First-principles data

Within r²SCAN, LaAc3Al4O12 in R-3m, #166 is found to have a nearest-neighbour Al–O distance of 1.92 Å, a nearest-neighbour La–O distance of 2.69 Å and a nearest-neighbour Ac–O distance of 2.71 Å.

Within r²SCAN, Ca2Rh2Zn3Ga in Cm, #8 is found to have an average Ca Bader charge of 1.38 e, an average Rh Bader charge of -1.11 e, an average Zn Bader charge of -0.15 e and an average Ga Bader charge of -0.08 e.